First-principles data

Compound & Symmetry & Theory & Volume [Å³ per atom] \\
\hline
Ag7Cu8GaAl16S32 & Cm & r2SCANh & 19.8 \\